{"formula": "Cu₂CoAl₂", "sg": "I4/mmm", "xc": "MS-PBEl", "magnetization M [μB per atom]": 0.1}